Compound & Symmetry & System & Theory & Remark & Result \\
\hline
a-InGaZnO (In:Ga:Zn = 1:2:1) & - & O atom (bonded to 1 In and 2 Ga; 1.59 Å from the defect) at interstitial H (charge -1; as a hydroxyl; nearest metals Ga at 2.5 Å, Ga at 2.6 Å, Ga at 2.6 Å, In at 2.7 Å and Ga at 3.4 Å) & LAK on r²SCAN geometries & such values missed their lab check; a learned potential made the glass; metals trap two of the electrons, and in HSE06 such forms are almost never as stable as charge +1; includes a lasting rearrangement of the glass & nuclear quadrupole coupling constant C_Q of ¹⁷O 3.24 MHz \\
aqueous Si–N bond hydrolysis in the silicon nitride model cluster Si(NH2)3-N(SiH3)2 with assistance from H2PO4⁻ & - & 3 further explicit waters, etchant at 1 mol/L, associative path & ωB97M-V/SMD//B3LYP-D4 & this method missed its lab check & G(reactant complex) − G(separated reactants) at 25 °C 24.0 kJ mol⁻¹; relative Gibbs energy of TS1 (Si-O formation, 25 °C, separated reactants taken as zero) 50.8 kJ mol⁻¹; ΔG of the first intermediate (adduct) vs. separated reactants at 25 °C 19.2 kJ mol⁻¹; relative free energy at 25 °C of the adduct formed as the second intermediate, with the sum of the isolated reactants set to zero 2.7 kJ mol⁻¹; Gibbs free energy change at 25 °C from the isolated reactants to the third transition state (transfer of hydrogen) 29.9 kJ mol⁻¹; ΔG(separated reactants → adduct IM3) at 25 °C 21.9 kJ mol⁻¹ \\
a-SiO2 with 4.1 surface OH sites per nm² & - & band of the umbrella of CH3 bonded to N (mixed with the antisymmetric deformation of CH3 bonded to Si; 2 modes per cell) at the reacting site before the step O-H* + O-SiMe2(NMe2)* → (O)2SiMe2* + HNMe2 (earlier: SiMe2(NMe2)2 binds at O-H and loses NMe2 as HNMe2), 1.5 nm² cell & r²SCAN+rVV10 & such values missed their lab check in r2SCAN+rVV10; one small patch, and a learned potential made the glass & harmonic frequency ω of the band's lowest-frequency mode 1427 cm^-1; highest harmonic frequency in the band 1459 cm^-1 \\
OH-terminated m-ZrO2(-111) (4.5 bridging OH nm⁻²) & - & surface O atom (bonded to Zr, and to Zr of the adsorbate; accepting an H bond from O; 0.3 Å above the adsorbate-free surface's top heavy atom) beside the adsorbed product of the step O-Zr(C5H5)(NMe2)2* + H2O → O-Zr(C5H5)(NMe2)(OH)* + HNMe2 (earlier: ZrCp(NMe2)3 binds at O-H and loses NMe2 as HNMe2), coverage 0.75 per nm² & r²SCAN on r²SCAN+rVV10 geometries & the product may have lower forms & ground-state Bader charge of O -1.24 e; O Bader charge (core-hole state, incl. hole charge) -0.77 e \\
gas-phase dissociative ionization e⁻ + Si(OH)(OEt) → Si(OEt)⁺ + OH + 2 e⁻ & - & - & CCSD(T)//ωB97X-D3(BJ) & not checked against measurements & thermochemical threshold at 0 K 11.42 eV \\
reaction 2 Al(C2H5)3(g) + 1/2 [RhCl3]2(g) → RhAl(s) + AlCl3(g) + 3 C2H4(g) + 3 C2H6(g) & - & - & RPBE//rev-vdW-DF2 & this method missed its lab check, putting depositions too far uphill & electronic reaction energy ΔEr -6.78 eV; Gibbs free energy change at 200 °C for gaseous reactants and products each at 1 bar -9.47 eV; Gibbs free energy change at 300 °C for gaseous reactants and products each at 1 bar -10.00 eV; Gibbs free energy change at 400 °C for gaseous reactants and products each at 1 bar -10.50 eV \\
atomic F adsorbed on amorphous HfO2 with 6.7 OH per nm² & - & coverage 0.84 per nm² & HSE06-D3//r²SCAN+rVV10 & not checked against measurements; one small patch, and a learned potential made the glass & adsorption energy, defined as E(adsorbate/surface) − E(surface) − E(free adsorbate) -2.60 eV; E_ads (vs. ½ F2) -1.82 eV \\
clean Cu(111) & - & reaction C6H4N3* + H2 → benzotriazole + H* at a full inhibitor layer of benzotriazole (bound by benzotriazole → C6H4N3* + ½ H2; 4.7 per nm²), 1.48 nm² cell & optB88-vdW//r²SCAN+rVV10 & r2SCAN+rVV10 missed its lab check on layers' densities and losses; other bonds change too & reaction energy between isolated reactants and isolated products 1.11 eV; product desorption energy 1.44 eV \\
a regular Si-Si bond near the interface of SiO2 on Si0.5Ge0.5(001) strained to Si & - & 1.6 Å into the Si0.5Ge0.5 from interface 1, total charge 0, reaction: Si-Si + HF → Si-F + H-Si & HSE06 & one path at one site in one model; the products have a lower arrangement; not checked against measurements & relative energy of the final state (zero: separated neutral site and HF gas molecule) 0.18 eV \\
the reaction AlO* → Al* + O* on Al-terminated RuAl(100) & - & - & r²SCAN+rVV10//rev-vdW-DF2 & this method puts whole depositions too far uphill & energy of reaction with all species adsorbed separately 0.97 eV \\
the aqueous cleavage of the Si-Si bond of SiH2(OH)-SiH3 (a cluster model of silicon) by water & - & 3 further explicit waters, in pure water, direct path with no adduct & ωB97M-V/C-PCM//B3LYP-D4 & this method missed its lab check & G(reactant complex) − G(separated reactants) at 25 °C 15.8 kJ mol⁻¹; Gibbs free energy of TS1 (Si–O formation, Si–Si cleavage and H transfer) relative to the separated reactants at 25 °C 110.2 kJ mol⁻¹; Gibbs free energy of the intermediate (bond cleaved, new group on the central atom) relative to the separated reactants at 25 °C 89.2 kJ mol⁻¹; relative Gibbs energy of the post-reaction complex (25 °C, separated reactants as zero) -93.5 kJ mol⁻¹ \\
gas-phase dissociation AuMe(N2) → AuMe + N2 & - & - & PBE0-D3(BJ)//ωB97X-D3(BJ) & not checked against measurements & 0 K bond dissociation energy 0.67 eV \\
attack by H2O2, with retention of its O–O bond, that ruptures the Y–O bond of an Y(OH)F(H2O)-OY(OH)2(H2O) cluster representing Y2O3 in aqueous medium & - & 3 further explicit waters, etchant at 1 mol/L, a path on which the metal first binds the new group & LC-ωPBE-D3(BJ)/SMD//B3LYP-D4 & this method missed its lab check; the change with temperature is unreliable; the metal has fewer neighbors than in many solids, so may react far more easily than its film; the metal may hold too few waters; ωB97M-V's barriers on metals are below measured ones; forms with a further bridge, which can be much lower, were left out & log10 of the Eyring rate constant per bond (s⁻¹) at 80 °C and 1 M etchant 7.4 \\
Sn & I41/amd & slip by 1/2[1-11] on (011) & RPBE on r²SCAN geometries & not checked against measurements & unstable stacking fault energy γ_usf with relaxation only normal to the slip plane 236 mJ/m² \\
BN & F-43m & C–H defect pair (C_{N}–H_{i}), charge 0, atom: N with 4 B at 1.55 to 1.58 Å, 1.9 Å from the defect & PBEsol ΔSCF on r²SCAN geometries & such values missed their lab check & N 1s binding energy shift with respect to the pristine bulk 0.08 eV \\
H-terminated Ge(100)-(2×1), one H per surface dimer atom & - & reaction Ge-H* + SiMe3(NMe2) → Ge-SiMe3* + HNMe2 (SiMe3(NMe2) = (dimethylamino)trimethylsilane), 1.28 nm² cell & rev-vdW-DF2//r²SCAN+rVV10 & r2SCAN+rVV10 missed its lab check on barriers & activation barrier from the adsorbed state 0.73 eV; transition-state energy referenced to the reactants at infinite separation 0.29 eV \\
c-Si & - & V_{Si}-mediated Te_{Si} diffusion, path: the lowest for long-range travel, charge 0 & r2SCAN & a change of spin could lower the barrier; this method missed its lab check & lowest eigenvalue of the saddle-point elastic dipole tensor relative to the orientation-averaged ground state (positive for lattice expansion) -13.9 eV; intermediate principal value of the saddle-point elastic dipole tensor relative to the orientation-averaged ground state (positive = expansive) -3.6 eV; ΔP_max, largest principal elastic dipole of the transition state after subtracting the orientation-averaged ground-state dipole (positive for dilatation of the crystal) 0.6 eV \\
the gas-phase ligand exchange WF6 + Al(N(CH3)2)3 → W(N(CH3)2)F5 + Al(N(CH3)2)2F & - & - & ωB97X-D3(BJ) & - & length of the first reactant's tungsten–fluorine bond undergoing reaction 1.84 Å; MBO(W–F) for the reacting bond in the first reactant 1.09; W Hirshfeld charge (first reactant) 0.99 e; length of the reacting Al–N bond in the second reactant 1.78 Å; Mayer bond index for the Al-N bond that reacts in the second reactant 1.11; aluminum partial charge in reactant 2 (Hirshfeld scheme) 0.58 e \\
gaseous ReCl5 & - & - & PBE0-D3(BJ)//ωB97X-D3(BJ) & the singlet is spin-contaminated, so the true gap may be twice this; strong spin-orbit coupling is left out & singlet energy relative to the triplet 29.9 kJ mol⁻¹ \\
Al2O3/In0.5Ga0.5As(110) & - & Al atom (bonded to 4 O at 1.72 to 1.80 Å; 1.5 Å into the amorphous Al2O3 from the interface) in a stack & HSE06 & one small model of the interface; the alloy is an ordered stand-in & IAO atomic charge of aluminum in the electronic ground state 1.35 e \\
Si(NHSiH3)(OSiH3)(OH)-OSiH3 dissolved in water & - & before any attack on the bond shown by the dash & B3LYP-D4/C-PCM & - & interatomic distance r(Si-O) for the bond to the departing group 1.630 Å \\
Si2Ta & P6222 & arsenic on the silicon sublattice at the (0001) stacking fault, with a shift of 1/6[2-1-10] & RPBE on r²SCAN geometries & not checked against measurements & segregation energy at the site closest to the fault plane (negative = bound) -0.144 eV; E_seg at the most stable site near the fault, negative for binding -0.289 eV \\
transition state of the gas-phase abstraction Ni(dmap)2 + H → Ni(CH3N(CH3)CH2CH(CH2)O)(dmap) + H2 & - & doublet path; dmap: 1-dimethylamino-2-propoxide & ωB97X-D3(BJ) & spin-contaminated & imag. freq. (abs. value) 1288 cm^-1; Hirshfeld fragment charge (first reactant) 0.05 e; net spin population (α − β) on the first reactant moiety 0.62 \\
C & Fd-3m & Y on C's site, charge -1 & r2SCAN & - & off-center displacement of Y 0.00 Å \\
electron-induced cleavage of a free Bi(SH)3 molecule into neutral Bi(SH)2, the SH⁺ fragment ion and 2 outgoing electrons & - & - & r²SCAN-D4//ωB97X-D3(BJ) & not checked against measurements & thermochemical threshold at 0 K 12.65 eV \\
a free-standing (-111) film of 6 cation layers cut from monoclinic (P21/c) HfO2 & - & bare, doped with 1 La for Hf and 1 F for O per 44 Å² cell, dopants in the second cation layer & PBEsol on r²SCAN+rVV10 geometries & the same calculation in r2SCAN+rVV10 missed its lab check & segregation energy relative to the film center (negative if favorable) -0.110 eV per La \\
bare Pt(111) & - & one impact of a neutral 6.8 eV Xe atom, incident at 30° from the normal, on a line that passes 1.18 Å from Pt at the top and 1.58 Å from Pt at the top, slab at 0 K, at the moment of the greatest force on the projectile & RPBE on r²SCAN geometries & not checked against measurements; one trajectory, not a mean & E_pot relative to the resting slab plus the isolated projectile 4.34 eV \\
MoF6 on bare TiO2 anatase (101) & - & coverage 0.86 per nm², intact & r²SCAN+rVV10 & not checked against measurements; at best metastable, as a reacted form is lower in r2SCAN+rVV10 & adsorption energy, defined as E(adsorbate/surface) − E(surface) − E(free adsorbate) -0.65 eV \\
an adlayer of NH2 on Si-terminated MnP-type RhSi(011) (axes b < a < c) & - & 1.58 nm² cell & rev-vdW-DF2 & not checked against measurements; lies above a mixture of thinner and denser layers in rev-vdW-DF2 & E_f per adsorbate at 6.3 nm⁻² (average, referenced to NH3(g) and H2(g)) -0.63 eV \\
cation–anion codoped Pca2₁ ZrO2 (Ta on 6.25% of cation sites, N on 3.12% of anion sites) & - & stress-free, one quasi-random Zr30Ta2O62N2 cell & HSE06 & - & mean static dielectric constant at fixed strain 25.6; εaa(0) at fixed strain, a being the long axis 21.2; κ along b (static, fixed strain) 27.4; κ along the polar axis c (static, fixed strain) 28.3 \\
clean W(110) & - & reaction butanal → C4H7O* + H* (by C-H scission), 1.13 nm² cell & r²SCAN+rVV10 & not checked against measurements & reaction energy from the separated reactants to the adsorbed products, with the surface annealed -3.08 eV \\
H2O adsorbed on fluorinated wurtzite ZnO(10-10), with 11.9 F per nm² & - & coverage 0.75 per nm², intact & HSE06-D3//r²SCAN+rVV10 & not checked against measurements; the surface is metastable, as it has a lower form & adsorption energy, defined as E(adsorbate/surface) − E(surface) − E(free adsorbate) -0.73 eV \\